formula	case	theory	remark	vertical ionization energy [eV]	adiabatic ionisation potential (AIP) [eV]	electron affinity at the fixed neutral geometry [eV]	adiabatic electron affinity (AEA) [eV]	E(neutral) − E(anion) at the anion's equilibrium geometry [eV]
gaseous MoCl2	name: molybdenum dichloride	r2SCAN-D4//ωB97X-D3(BJ)	not checked against measurements	8.67	8.52	1.69	2.34	2.72